Simulation summary

Formula & Symmetry & System & Method & DOS within ~0.2 eV of E$_F$ [states/eV per atom] \\
\hline
Ni$_2$HfSi$_2$(100) surface & I4/mmm, No. 139 & 7.4 Å thick layer & DFT (PBEsol) & 0.821 \\